orthorhombic Ca-Ni compound Ca3Ni in Pnma was studied in r²SCAN, where its shortest Ni–Ni distance equals 2.36 angstrom and its first-neighbor distance r(Ca–Ni) equals 2.88 angstrom.